Relaxed structures from a DFT study of N2O adsorbed on Mo(110) precovered with 2.7 CH2CHCH2 per nm²

They can include metastable forms and reference structures, such as a clean host or a free molecule. Learned potentials proposed many of the starting structures, and made any amorphous part.

A slab (C9H15Mo64N2O), relaxed in rev-vdW-DF2 with the first 32 atoms held:
91
Lattice="10.9074 0 0 -3.6358 10.2836 0 0 0 25" pbc="T T F"
Mo 0 0 6
Mo 2.727 0 6
Mo 5.454 0 6
Mo 8.181 0 6
Mo -0.909 2.571 6
Mo 1.818 2.571 6
Mo 4.545 2.571 6
Mo 7.272 2.571 6
Mo -1.818 5.142 6
Mo 0.909 5.142 6
Mo 3.636 5.142 6
Mo 6.363 5.142 6
Mo -2.727 7.713 6
Mo 0 7.713 6
Mo 2.727 7.713 6
Mo 5.454 7.713 6
Mo 0.909 1.285 8.226
Mo 3.636 1.285 8.226
Mo 6.363 1.285 8.226
Mo 9.089 1.285 8.226
Mo 0 3.856 8.226
Mo 2.727 3.856 8.226
Mo 5.454 3.856 8.226
Mo 8.181 3.856 8.226
Mo -0.909 6.427 8.226
Mo 1.818 6.427 8.226
Mo 4.545 6.427 8.226
Mo 7.272 6.427 8.226
Mo -1.818 8.998 8.226
Mo 0.909 8.998 8.226
Mo 3.636 8.998 8.226
Mo 6.363 8.998 8.226
Mo 1.807 2.551 10.392
Mo 7.279 2.582 10.434
Mo 0 7.712 10.439
Mo 2.715 0.015 10.479
Mo 8.187 0.005 10.471
Mo -0.897 2.559 10.482
Mo 4.551 2.557 10.467
Mo 0.92 5.127 10.456
Mo 3.646 5.132 10.476
Mo 6.341 5.127 10.494
Mo 9.08 5.152 10.476
Mo -2.718 7.726 10.472
Mo 2.746 7.706 10.495
Mo 5.49 7.699 10.467
Mo 1.839 10.282 10.452
Mo 7.261 10.264 10.466
Mo 3.6 1.31 12.588
Mo 6.325 1.29 12.65
Mo 9.006 1.309 12.601
Mo -0.043 3.828 12.623
Mo 2.747 3.819 12.591
Mo -0.806 6.426 12.589
Mo 3.7 8.916 12.627
Mo -1.814 8.953 12.627
Mo 6.343 9.033 12.648
Mo 0.943 1.285 12.74
Mo 5.475 3.786 12.688
Mo 8.229 3.885 12.655
Mo 1.755 6.467 12.666
Mo 0.923 9.046 12.696
Mo 4.591 6.387 12.758
Mo 7.314 6.484 12.754
N 2.945 5.328 13.929
C 4.883 0.453 14.374
C 10.251 0.572 14.392
O 5.128 4.988 14.383
C -1.974 7.24 14.39
C 2.228 8.454 14.514
H 5.897 0.94 14.645
H 9.292 1.175 14.632
C 0.692 2.682 14.603
H -0.98 6.693 14.62
H -0.258 3.285 14.735
H 8.827 4.596 14.715
C 7.796 5.045 14.659
N 3.938 5.811 14.69
H 3.268 8.901 14.68
H 4.084 1.108 14.808
H -1.894 8.27 14.821
C 1.137 9.353 14.843
H 6.487 9.841 14.844
C 0.545 1.262 14.887
C 7.789 6.477 14.896
H 2.198 7.479 15.024
H 1.54 3.16 15.105
H 7.044 4.492 15.221
H 1.199 0.773 15.613
H 7.08 6.916 15.602
H 0.368 9.068 15.566

A slab (C9H15Mo64N2O), relaxed in rev-vdW-DF2 with the first 32 atoms held:
91
Lattice="10.9074 0 0 -3.6358 10.2836 0 0 0 25" pbc="T T F"
Mo 0 0 6
Mo 2.727 0 6
Mo 5.454 0 6
Mo 8.181 0 6
Mo -0.909 2.571 6
Mo 1.818 2.571 6
Mo 4.545 2.571 6
Mo 7.272 2.571 6
Mo -1.818 5.142 6
Mo 0.909 5.142 6
Mo 3.636 5.142 6
Mo 6.363 5.142 6
Mo -2.727 7.713 6
Mo 0 7.713 6
Mo 2.727 7.713 6
Mo 5.454 7.713 6
Mo 0.909 1.285 8.226
Mo 3.636 1.285 8.226
Mo 6.363 1.285 8.226
Mo 9.089 1.285 8.226
Mo 0 3.856 8.226
Mo 2.727 3.856 8.226
Mo 5.454 3.856 8.226
Mo 8.181 3.856 8.226
Mo -0.909 6.427 8.226
Mo 1.818 6.427 8.226
Mo 4.545 6.427 8.226
Mo 7.272 6.427 8.226
Mo -1.818 8.998 8.226
Mo 0.909 8.998 8.226
Mo 3.636 8.998 8.226
Mo 6.363 8.998 8.226
Mo 8.188 0 10.447
Mo 9.084 5.149 10.449
Mo 3.637 5.176 10.438
Mo 1.821 10.267 10.43
Mo 2.713 0.015 10.472
Mo -0.903 2.571 10.494
Mo 1.828 2.562 10.496
Mo 4.552 2.57 10.458
Mo 7.28 2.554 10.455
Mo 0.931 5.128 10.469
Mo 6.365 5.13 10.454
Mo -0.001 7.706 10.475
Mo 2.739 7.715 10.466
Mo 5.455 7.714 10.484
Mo 8.163 7.704 10.47
Mo 7.273 10.261 10.468
Mo 6.339 1.312 12.624
Mo 9.157 1.27 12.627
Mo 2.73 3.809 12.646
Mo 5.438 3.875 12.568
Mo -0.882 6.353 12.606
Mo 4.598 6.356 12.642
Mo 7.28 6.428 12.636
Mo 0.881 9.04 12.574
Mo 3.638 9.018 12.632
Mo 3.714 1.198 12.681
Mo 0.978 1.291 12.726
Mo 8.145 3.81 12.738
Mo -0.069 3.975 12.653
Mo 1.865 6.486 12.74
Mo -1.872 8.932 12.716
Mo 6.308 9.077 12.658
N 1.184 2.981 13.937
O 2.594 1.33 14.361
C 6.569 2.935 14.375
C -2.16 7.189 14.383
C 2.155 8.244 14.363
H 6.414 1.814 14.622
C 9.017 2.666 14.603
N 2.309 2.85 14.622
C 3.218 6.026 14.601
H 7.735 6.694 14.636
H 3.161 8.763 14.614
C -3.2 9.419 14.596
H 8.863 1.54 14.708
H 4.229 6.545 14.714
H 6.695 8.919 14.744
H 5.691 3.482 14.804
H -1.356 6.528 14.803
H 1.345 8.901 14.777
C 7.839 3.445 14.889
C 2.096 6.882 14.892
C -2.076 8.561 14.88
H 0.449 0.114 15.092
H -0.972 2.971 15.112
H 3.233 5.053 15.101
H 7.858 4.271 15.605
H 1.318 6.588 15.6
H -1.285 8.871 15.566

A slab (C9H15Mo64N2O), relaxed in rev-vdW-DF2 with the first 32 atoms held:
91
Lattice="10.9074 0 0 -3.6358 10.2836 0 0 0 25" pbc="T T F"
Mo 0 0 6
Mo 2.727 0 6
Mo 5.454 0 6
Mo 8.181 0 6
Mo -0.909 2.571 6
Mo 1.818 2.571 6
Mo 4.545 2.571 6
Mo 7.272 2.571 6
Mo -1.818 5.142 6
Mo 0.909 5.142 6
Mo 3.636 5.142 6
Mo 6.363 5.142 6
Mo -2.727 7.713 6
Mo 0 7.713 6
Mo 2.727 7.713 6
Mo 5.454 7.713 6
Mo 0.909 1.285 8.226
Mo 3.636 1.285 8.226
Mo 6.363 1.285 8.226
Mo 9.089 1.285 8.226
Mo 0 3.856 8.226
Mo 2.727 3.856 8.226
Mo 5.454 3.856 8.226
Mo 8.181 3.856 8.226
Mo -0.909 6.427 8.226
Mo 1.818 6.427 8.226
Mo 4.545 6.427 8.226
Mo 7.272 6.427 8.226
Mo -1.818 8.998 8.226
Mo 0.909 8.998 8.226
Mo 3.636 8.998 8.226
Mo 6.363 8.998 8.226
Mo 1.824 2.559 10.406
Mo 0.911 5.129 10.441
Mo -0.017 7.721 10.437
Mo 2.689 0.015 10.479
Mo 5.433 0.008 10.454
Mo 8.176 0.001 10.477
Mo -0.893 2.555 10.476
Mo 4.552 2.551 10.461
Mo 7.275 2.574 10.451
Mo 3.646 5.136 10.468
Mo 6.357 5.136 10.476
Mo 9.07 5.152 10.486
Mo -2.724 7.707 10.498
Mo 2.717 7.727 10.466
Mo 5.493 7.677 10.488
Mo 7.261 10.26 10.474
Mo 9.066 1.322 12.606
Mo 3.628 1.369 12.635
Mo -0.006 3.819 12.607
Mo 5.537 3.836 12.641
Mo 2.769 3.906 12.619
Mo -0.829 6.47 12.582
Mo 1.732 6.535 12.619
Mo -1.809 8.957 12.637
Mo 3.65 8.986 12.57
Mo 6.351 9.041 12.627
Mo 0.912 9.089 12.624
Mo 6.375 1.292 12.743
Mo 8.305 3.858 12.67
Mo 4.46 6.445 12.71
Mo 0.965 1.308 12.76
Mo 7.229 6.296 12.959
O 5.638 5.399 13.934
N 2.931 5.346 13.97
C 10.286 0.571 14.404
N 2.992 6.551 14.394
C -1.896 7.274 14.435
C 2.367 9.825 14.391
H 9.33 1.177 14.637
C 5.039 1.824 14.569
C 0.697 2.689 14.626
H -0.863 6.776 14.61
H 1.339 9.35 14.628
H 3.999 1.37 14.704
H -0.26 3.27 14.755
H 9.08 4.646 14.845
C 8.038 5.026 14.775
H 3.135 9.148 14.832
H 6.524 9.833 14.841
C 6.119 0.912 14.891
C 0.573 1.264 14.906
H -1.833 8.31 14.853
C 7.939 6.466 15.002
H 5.06 2.803 15.07
H 1.536 3.181 15.128
H 7.304 4.432 15.326
H 1.234 0.779 15.627
H 6.889 1.175 15.62
H 7.237 6.87 15.735

A slab (C9H15Mo64N2O), relaxed in rev-vdW-DF2 with the first 32 atoms held:
91
Lattice="10.9074 0 0 -3.6358 10.2836 0 0 0 25" pbc="T T F"
Mo 0 0 6
Mo 2.727 0 6
Mo 5.454 0 6
Mo 8.181 0 6
Mo -0.909 2.571 6
Mo 1.818 2.571 6
Mo 4.545 2.571 6
Mo 7.272 2.571 6
Mo -1.818 5.142 6
Mo 0.909 5.142 6
Mo 3.636 5.142 6
Mo 6.363 5.142 6
Mo -2.727 7.713 6
Mo 0 7.713 6
Mo 2.727 7.713 6
Mo 5.454 7.713 6
Mo 0.909 1.285 8.226
Mo 3.636 1.285 8.226
Mo 6.363 1.285 8.226
Mo 9.089 1.285 8.226
Mo 0 3.856 8.226
Mo 2.727 3.856 8.226
Mo 5.454 3.856 8.226
Mo 8.181 3.856 8.226
Mo -0.909 6.427 8.226
Mo 1.818 6.427 8.226
Mo 4.545 6.427 8.226
Mo 7.272 6.427 8.226
Mo -1.818 8.998 8.226
Mo 0.909 8.998 8.226
Mo 3.636 8.998 8.226
Mo 6.363 8.998 8.226
Mo 4.553 2.571 10.44
Mo 7.278 2.553 10.45
Mo -1.819 5.145 10.449
Mo 6.366 5.132 10.449
Mo 3.64 5.177 10.435
Mo 1.822 10.269 10.43
Mo 4.556 10.282 10.445
Mo 2.718 0.001 10.467
Mo 1.826 2.561 10.478
Mo 9.99 2.571 10.462
Mo 0.942 5.123 10.486
Mo -0.012 7.701 10.493
Mo 2.731 7.72 10.469
Mo 5.454 7.716 10.482
Mo 8.175 7.703 10.477
Mo 7.282 10.245 10.478
Mo 3.717 1.186 12.649
Mo 6.354 1.303 12.615
Mo 9.15 1.277 12.622
Mo -0.064 3.91 12.622
Mo 5.405 3.859 12.566
Mo -0.887 6.375 12.612
Mo 4.608 6.372 12.644
Mo 7.281 6.408 12.628
Mo 0.94 8.996 12.554
Mo 3.652 9.025 12.635
Mo 0.933 1.33 12.674
Mo 2.757 3.808 12.74
Mo 8.149 3.801 12.716
Mo 6.319 9.066 12.663
Mo 1.896 6.475 12.768
Mo -1.915 8.929 12.875
O 2.355 0.433 13.859
N 1.169 2.896 13.987
C 6.57 2.919 14.351
C -2.195 7.035 14.435
C 2.153 8.279 14.381
H 6.42 1.8 14.611
C 9.021 2.691 14.59
N 2.224 3.338 14.59
C 3.346 6.15 14.647
H 7.719 6.47 14.616
H 3.147 8.833 14.615
H 8.89 1.563 14.707
H 4.303 6.772 14.696
C 7.504 9.156 14.732
H 5.679 3.463 14.764
H -1.371 6.393 14.839
H 6.536 8.582 14.801
H 1.335 8.911 14.81
C 7.828 3.451 14.869
C 2.169 6.921 14.922
C -2.229 8.371 14.996
H -0.973 3.014 15.096
H 3.45 5.202 15.173
H -3.45 10.133 15.22
H 7.829 4.277 15.586
H 1.42 6.588 15.644
H -1.451 8.724 15.678

A slab (C9H15Mo64N2O), relaxed in rev-vdW-DF2 with the first 32 atoms held:
91
Lattice="10.9074 0 0 -3.6358 10.2836 0 0 0 25" pbc="T T F"
Mo 0 0 6
Mo 2.727 0 6
Mo 5.454 0 6
Mo 8.181 0 6
Mo -0.909 2.571 6
Mo 1.818 2.571 6
Mo 4.545 2.571 6
Mo 7.272 2.571 6
Mo -1.818 5.142 6
Mo 0.909 5.142 6
Mo 3.636 5.142 6
Mo 6.363 5.142 6
Mo -2.727 7.713 6
Mo 0 7.713 6
Mo 2.727 7.713 6
Mo 5.454 7.713 6
Mo 0.909 1.285 8.226
Mo 3.636 1.285 8.226
Mo 6.363 1.285 8.226
Mo 9.089 1.285 8.226
Mo 0 3.856 8.226
Mo 2.727 3.856 8.226
Mo 5.454 3.856 8.226
Mo 8.181 3.856 8.226
Mo -0.909 6.427 8.226
Mo 1.818 6.427 8.226
Mo 4.545 6.427 8.226
Mo 7.272 6.427 8.226
Mo -1.818 8.998 8.226
Mo 0.909 8.998 8.226
Mo 3.636 8.998 8.226
Mo 6.363 8.998 8.226
Mo 1.839 2.526 10.445
Mo -0.892 2.579 10.436
Mo -0.932 10.28 10.447
Mo 5.422 0.019 10.473
Mo 10.882 0.013 10.483
Mo 4.537 2.57 10.46
Mo 7.292 2.555 10.473
Mo 0.918 5.126 10.455
Mo 3.636 5.136 10.479
Mo 6.348 5.141 10.468
Mo 9.059 5.16 10.473
Mo -2.727 7.711 10.486
Mo -0.007 7.727 10.455
Mo 2.705 7.725 10.463
Mo 5.474 7.686 10.488
Mo 4.534 10.267 10.466
Mo -0.016 3.885 12.534
Mo 0.902 1.264 12.649
Mo 6.353 1.366 12.598
Mo 5.516 3.851 12.642
Mo -0.85 6.482 12.584
Mo -1.919 8.991 12.621
Mo 6.346 8.971 12.597
Mo 0.924 9.108 12.635
Mo 3.608 9.075 12.609
Mo 9.089 1.357 12.749
Mo 2.713 3.92 12.657
Mo 8.275 3.88 12.662
Mo 4.425 6.456 12.704
Mo 1.734 6.576 12.652
Mo 3.568 1.314 12.766
Mo 7.197 6.312 12.943
O 5.613 5.42 13.931
N 2.901 5.343 14.01
N 3.02 6.537 14.428
C -1.927 7.232 14.442
C 5.301 9.926 14.421
C 5.17 2.005 14.472
C -0.391 1.597 14.593
H -0.87 6.775 14.607
H 6.176 9.202 14.63
C 0.243 10.144 14.62
H 0.491 0.882 14.721
H 6.134 1.41 14.668
C 8.024 4.958 14.732
H 1.226 9.576 14.732
H 9.076 4.57 14.756
C 9.224 0.998 14.904
C 3.985 1.278 14.926
H 5.262 3.001 14.943
H -1.926 8.253 14.88
H 4.389 9.49 14.885
C 7.933 6.39 14.999
H -0.203 2.545 15.116
H -0.563 9.646 15.168
H 7.309 4.354 15.301
H 8.56 1.473 15.63
H 3.306 1.743 15.644
H 7.237 6.767 15.752

A slab (C9H15Mo64N2O), relaxed in rev-vdW-DF2 with the first 32 atoms held:
91
Lattice="10.9074 0 0 -3.6358 10.2836 0 0 0 25" pbc="T T F"
Mo 0 0 6
Mo 2.727 0 6
Mo 5.454 0 6
Mo 8.181 0 6
Mo -0.909 2.571 6
Mo 1.818 2.571 6
Mo 4.545 2.571 6
Mo 7.272 2.571 6
Mo -1.818 5.142 6
Mo 0.909 5.142 6
Mo 3.636 5.142 6
Mo 6.363 5.142 6
Mo -2.727 7.713 6
Mo 0 7.713 6
Mo 2.727 7.713 6
Mo 5.454 7.713 6
Mo 0.909 1.285 8.226
Mo 3.636 1.285 8.226
Mo 6.363 1.285 8.226
Mo 9.089 1.285 8.226
Mo 0 3.856 8.226
Mo 2.727 3.856 8.226
Mo 5.454 3.856 8.226
Mo 8.181 3.856 8.226
Mo -0.909 6.427 8.226
Mo 1.818 6.427 8.226
Mo 4.545 6.427 8.226
Mo 7.272 6.427 8.226
Mo -1.818 8.998 8.226
Mo 0.909 8.998 8.226
Mo 3.636 8.998 8.226
Mo 6.363 8.998 8.226
Mo -0.911 2.585 10.449
Mo 4.552 2.564 10.438
Mo 2.738 0.005 10.47
Mo 5.455 0.002 10.473
Mo 1.821 2.553 10.458
Mo 7.277 2.566 10.467
Mo -1.814 5.148 10.475
Mo 0.911 5.131 10.468
Mo 3.638 5.124 10.45
Mo 6.361 5.157 10.47
Mo -2.717 7.699 10.454
Mo -0.015 7.723 10.468
Mo 2.724 7.703 10.453
Mo 5.464 7.722 10.459
Mo -3.633 10.282 10.489
Mo 4.531 10.278 10.469
Mo 0.887 1.347 12.605
Mo 3.639 1.286 12.646
Mo 6.318 1.379 12.642
Mo 8.231 3.82 12.612
Mo 0.012 3.857 12.61
Mo 2.747 3.887 12.632
Mo 5.497 3.857 12.611
Mo -0.899 6.42 12.623
Mo 1.806 6.439 12.59
Mo 7.26 6.402 12.63
Mo 0.964 8.928 12.635
Mo 6.39 8.945 12.601
Mo 3.64 9.028 12.645
Mo 9.104 1.242 12.732
Mo 4.524 6.423 12.698
Mo -1.821 9.033 12.73
C 2.181 0.447 14.378
C 3.077 5.564 14.38
C 5.102 9.846 14.388
C 7.819 1.878 14.524
C 5.563 5.417 14.484
C -0.531 8.421 14.526
H 3.199 0.923 14.645
H 2.97 4.446 14.643
H 4.081 9.375 14.644
H 6.764 1.488 14.709
H 5.494 4.295 14.682
H 0.524 8.824 14.687
H 1.389 1.122 14.799
H 2.197 6.095 14.824
C 4.347 6.146 14.836
H 5.89 9.17 14.812
C 8.879 0.94 14.872
C -1.592 9.355 14.87
H 7.902 2.879 14.99
H 6.495 5.797 14.95
H -0.593 7.425 15.002
H 9.66 1.203 15.589
H 4.354 6.962 15.563
H -2.372 9.095 15.589
N 5.115 0.646 16.829
O 2.464 8.823 16.821
N 1.96 9.901 16.835

A slab (C9H15Mo64N2O), relaxed in rev-vdW-DF2 with the first 32 atoms held:
91
Lattice="10.9074 0 0 -3.6358 10.2836 0 0 0 27.5" pbc="T T F"
Mo 0 0 6
Mo 2.727 0 6
Mo 5.454 0 6
Mo 8.181 0 6
Mo -0.909 2.571 6
Mo 1.818 2.571 6
Mo 4.545 2.571 6
Mo 7.272 2.571 6
Mo -1.818 5.142 6
Mo 0.909 5.142 6
Mo 3.636 5.142 6
Mo 6.363 5.142 6
Mo -2.727 7.713 6
Mo 0 7.713 6
Mo 2.727 7.713 6
Mo 5.454 7.713 6
Mo 0.909 1.285 8.226
Mo 3.636 1.285 8.226
Mo 6.363 1.285 8.226
Mo 9.089 1.285 8.226
Mo 0 3.856 8.226
Mo 2.727 3.856 8.226
Mo 5.454 3.856 8.226
Mo 8.181 3.856 8.226
Mo -0.909 6.427 8.226
Mo 1.818 6.427 8.226
Mo 4.545 6.427 8.226
Mo 7.272 6.427 8.226
Mo -1.818 8.998 8.226
Mo 0.909 8.998 8.226
Mo 3.636 8.998 8.226
Mo 6.363 8.998 8.226
Mo -0.912 2.585 10.449
Mo 4.552 2.564 10.439
Mo 2.739 0.005 10.47
Mo 5.455 0.001 10.476
Mo 1.821 2.554 10.458
Mo 7.277 2.565 10.467
Mo -1.814 5.148 10.476
Mo 0.911 5.131 10.468
Mo 3.638 5.123 10.45
Mo 6.361 5.156 10.469
Mo -2.717 7.699 10.453
Mo -0.014 7.724 10.47
Mo 2.724 7.703 10.454
Mo 5.464 7.722 10.459
Mo -3.633 10.282 10.49
Mo 4.531 10.278 10.47
Mo 0.886 1.348 12.604
Mo 3.638 1.285 12.647
Mo 6.318 1.379 12.646
Mo 8.233 3.82 12.611
Mo 0.011 3.856 12.611
Mo 2.747 3.886 12.632
Mo 5.498 3.857 12.612
Mo -0.899 6.419 12.623
Mo 1.807 6.439 12.59
Mo 7.26 6.403 12.628
Mo 0.964 8.927 12.641
Mo 6.39 8.944 12.602
Mo 3.64 9.027 12.647
Mo 9.102 1.241 12.733
Mo 4.525 6.421 12.698
Mo -1.819 9.033 12.729
C 2.172 0.447 14.377
C 3.081 5.564 14.38
C 5.103 9.841 14.39
C 7.815 1.865 14.531
C 5.567 5.425 14.483
C -0.53 8.431 14.534
H 3.193 0.919 14.643
H 2.975 4.446 14.643
H 4.077 9.38 14.647
H 6.766 1.459 14.719
H 5.51 4.304 14.688
H 0.518 8.849 14.709
H 1.381 1.124 14.795
H 2.197 6.094 14.819
C 4.348 6.152 14.835
H 5.888 9.163 14.816
C 8.882 0.935 14.873
H 6.504 5.816 14.932
C -1.601 9.356 14.869
H 7.891 2.864 14.999
H -0.59 7.435 15.009
H 9.662 1.197 15.59
H 4.354 6.975 15.554
H -2.384 9.093 15.584
O 6.577 7.679 17.262
N 6.574 6.617 17.802
N 6.57 5.604 18.312

A slab (C9H15Mo64N2O), relaxed in rev-vdW-DF2 with the first 32 atoms held:
91
Lattice="10.9074 0 0 -3.6358 10.2836 0 0 0 27.5" pbc="T T F"
Mo 0 0 6
Mo 2.727 0 6
Mo 5.454 0 6
Mo 8.181 0 6
Mo -0.909 2.571 6
Mo 1.818 2.571 6
Mo 4.545 2.571 6
Mo 7.272 2.571 6
Mo -1.818 5.142 6
Mo 0.909 5.142 6
Mo 3.636 5.142 6
Mo 6.363 5.142 6
Mo -2.727 7.713 6
Mo 0 7.713 6
Mo 2.727 7.713 6
Mo 5.454 7.713 6
Mo 0.909 1.285 8.226
Mo 3.636 1.285 8.226
Mo 6.363 1.285 8.226
Mo 9.089 1.285 8.226
Mo 0 3.856 8.226
Mo 2.727 3.856 8.226
Mo 5.454 3.856 8.226
Mo 8.181 3.856 8.226
Mo -0.909 6.427 8.226
Mo 1.818 6.427 8.226
Mo 4.545 6.427 8.226
Mo 7.272 6.427 8.226
Mo -1.818 8.998 8.226
Mo 0.909 8.998 8.226
Mo 3.636 8.998 8.226
Mo 6.363 8.998 8.226
Mo -0.91 2.585 10.448
Mo 4.552 2.564 10.439
Mo 3.639 5.123 10.45
Mo 2.738 0.006 10.469
Mo 5.455 0.002 10.474
Mo 1.821 2.553 10.458
Mo 7.276 2.565 10.467
Mo -1.814 5.147 10.476
Mo 0.911 5.131 10.469
Mo 6.361 5.156 10.469
Mo -2.717 7.698 10.452
Mo -0.014 7.723 10.468
Mo 2.724 7.703 10.453
Mo 5.464 7.722 10.459
Mo -3.633 10.282 10.488
Mo 4.53 10.278 10.468
Mo 0.886 1.345 12.606
Mo 3.637 1.286 12.648
Mo 6.317 1.379 12.644
Mo 8.231 3.82 12.611
Mo 0.012 3.857 12.61
Mo 2.747 3.885 12.632
Mo 5.496 3.858 12.611
Mo -0.898 6.42 12.624
Mo 1.807 6.437 12.589
Mo 7.26 6.402 12.629
Mo 0.967 8.928 12.636
Mo 6.389 8.945 12.601
Mo 3.641 9.027 12.647
Mo 9.103 1.241 12.727
Mo 4.525 6.423 12.698
Mo -1.82 9.032 12.727
C 2.172 0.438 14.383
C 3.078 5.562 14.379
C 5.103 9.848 14.391
C 7.815 1.873 14.522
C 5.566 5.42 14.482
C -0.523 8.42 14.52
H 3.192 0.913 14.647
H 2.971 4.444 14.642
H 4.077 9.386 14.647
H 6.765 1.469 14.712
H 5.5 4.297 14.681
H 0.524 8.838 14.699
H 1.379 1.108 14.809
H 2.195 6.092 14.819
C 4.348 6.145 14.835
H 5.89 9.173 14.818
C 8.881 0.944 14.869
H 6.498 5.801 14.946
C -1.594 9.343 14.865
H 7.892 2.875 14.986
H -0.581 7.419 14.986
H 9.663 1.209 15.581
H 4.356 6.961 15.563
H -2.374 9.076 15.581
N 0.225 0.231 17.764
N 0.638 0.084 18.812
O -2.56 10.217 19.907
